First-principles data

Calculations on Sc₄TiVPd₆ (space group C2/m, monoclinic) with PET-OMat-S (machine-learned potential) (remark: doubtful: the cell and its end members may not have kept one structure) yield a ΔH_mix relative to Sc₂TiPd₃ (Cmmm) and Sc₂VPd₃ (Cmmm) of -2.585 meV per atom.